Calculated properties

## Eu3Al2As4 (space group C2/c)
r2SCAN+rVV10 results
elastic constant (C44): 25.5 GPa
elastic constant (C55): 29.5 GPa
elastic constant (C66): 34.8 GPa
elastic constant (C15): 2.0 GPa
elastic constant (C25): -0.5 GPa
elastic constant (C35): -12.1 GPa